{"compound": "α-cristobalite SiO₂(101) surface with 4.9 single silanol groups per nm²", "system": "band of the Si-O stretch of OH bonded to Si (mixed with the motion of the slab's own bonds; the higher in wavenumber of 2 such; 2 modes per cell) at the reacting site after the step O-SiMe3* + AlMe3 → O-AlMe2* + SiMe4 (earlier: SiMe3(NMe2) binds at O-H and loses NMe2 as HNMe2), 1.6 nm² cell", "method": "DFT-PBEsol", "remark": "not checked against measurements; the product may have lower forms", "infrared intensity (per cell, field normal to the surface) [km/mol]": 13}
{"compound": "ordered Ga₀.₅Al₀.₅Sb", "space_group": "P4̄m2", "system": "Al-site Zr (Zr(Al)), an ordered alloy", "method": "DD-RSH-CAM", "remark": "this method missed its lab check on levels", "zero phonon line (hole capture at charge 0) [eV]": 0.61, "relaxation energy (hole capture at charge 0) [eV]": 0.07, "emission peak if radiative (hole capture at charge 0) [eV]": 0.55, "emission width at 300 K (hole capture at charge 0) [eV]": 0.14}
{"compound": "tetragonal BaTiO₃", "space_group": "P4mm", "system": "Pd interstitial defect (Pdᵢ)", "method": "DD-RSH-CAM", "remark": "the perfect host is probably unstable at 0 K; a lower state may be missing; this method missed its lab check on levels", "emission width at 300 K (hole capture at charge +1) [eV]": 0.78}
{"compound": "β-Si₃N₄ (0001) face with 6.0 F/nm² plus 6.0 NH/nm²", "system": "recoil ejection of H from the surface, kick 50° from the outward normal at a random open azimuth to the H atom, which has 1 H-N bond to the surface and lies 0.45 Å below the highest atom, 1.50 nm² cell at 0 K, one trajectory after a recoil of 7.674 eV", "method": "r2SCAN molecular dynamics", "magnetic moment within the H's atomic spheres (at 2.5 fs) [μB]": 0.00, "magnetic moment within the H's atomic spheres (at 14.07 fs) [μB]": 0.37, "magnetic moment within the H's atomic spheres (at 23.62 fs) [μB]": 0.11, "magnetic moment within the H's atomic spheres (at 29.57 fs) [μB]": 0.32, "magnetic moment within the H's atomic spheres (at 34.5 fs) [μB]": 0.38, "magnetic moment within the H's atomic spheres (at 39.26 fs) [μB]": 0.38}